Simulation summary

Crystal	Case	Method	Energy of the S = 0 state relative to the S = 1 state [kJ/mol]
gaseous Ni(C11H25NPS)2 (C11H25NPS has SMILES CC(C)N=P([S-])(C(C)(C)C)C(C)(C)C)	from the crystal with space group P21/c, Z = 4 per primitive cell	r²SCAN on an unrelaxed geometry taken from a crystal	113